DFT results

Formula & Symmetry & Case & Method & Remark & Result \\
\hline
Zr₃CuAl₃Sn₂ & P-62m & - & optB88-vdW & doubtful: the average over energy may be far from the value at the Fermi level itself, and can even change the other way & mean density of states in a window of roughly ±0.2 eV centred on EF 0.252 states/eV per atom \\
La₂AuAg₃ & Pmm2 & 2 GPa & LDA & - & mean density of states in a window of roughly ±0.2 eV centred on EF 0.839 states/eV per atom \\
SrCaPt₂Ga & Imm2 & -1% (010) biaxial strain & r²SCAN & - & mean density of states in a window of roughly ±0.2 eV centred on EF 0.357 states/eV per atom; strain energy Es 2.199 meV atom⁻¹; avg. in-plane stress (+ = tension) -1.524 GPa \\
TaAu₃ & P-6m2 & - & BEEF-vdW & - & mean density of states in a window of roughly ±0.2 eV centred on EF 0.475 states/eV per atom; mean magnitude of the group velocity on the Fermi surface 5.704 10⁵ m/s; ΔE relative to P4/mmm 34.46 meV atom⁻¹ \\
Au3AsTe4 & I-42m & - & v2-sregTM & - & mean density of states in a window of roughly ±0.2 eV centred on EF 0.434 states/eV per atom \\
In₃As₂ & R-3m & - & r2SCAN+D3(BJ) & - & mean density of states in a window of roughly ±0.2 eV centred on EF 0.285 states/eV per atom \\
LaPtGa & P6₃/mmc & - & PBEsol & - & mean density of states in a window of roughly ±0.2 eV centred on EF 0.726 states/eV per atom; directionally averaged bare plasma frequency 4.072 eV; ωp (basal plane) 3.877 eV; ħω_p,c 4.438 eV; product of resistivity and electron mean free path, averaged over directions 14.14 10⁻¹⁶ Ω m²; (ρλ)_ab 15.52 10⁻¹⁶ Ω m² \\
Zr₂ZnSi & P4/mmm & - & PBEsol & - & mean density of states in a window of roughly ±0.2 eV centred on EF 0.777 states/eV per atom; mean magnitude of the group velocity on the Fermi surface 4.102 10⁵ m/s; c11 160.0 GPa; c12 102.7 GPa; c13 92.77 GPa; c33 168.4 GPa \\
MoW₂AlN₄ & P3m1 & - & PBEsol & - & mean density of states in a window of roughly ±0.2 eV centred on EF 0.571 states/eV per atom; shear modulus (VRH average) 80.24 GPa; Young's modulus (Voigt–Reuss–Hill average) 219.2 GPa; c11 368.4 GPa; c12 166.6 GPa; c13 215.9 GPa \\
Zr5Mo2 & I4/mmm & - & optB86b-vdW & - & mean density of states in a window of roughly ±0.2 eV centred on EF 1.583 states/eV per atom \\
TiTaCuC & R3m & - & HSE06 & - & mean density of states in a window of roughly ±0.2 eV centred on EF 0.291 states/eV per atom; mean magnitude of the group velocity on the Fermi surface 3.633 10⁵ m/s \\
WCo₃Al₂ & P4/mmm & +0.75% (001) biaxial strain & r²SCAN & - & mean density of states in a window of roughly ±0.2 eV centred on EF 0.416 states/eV per atom; strain energy Es 1.739 meV atom⁻¹; avg. in-plane stress (+ = tension) 3.135 GPa \\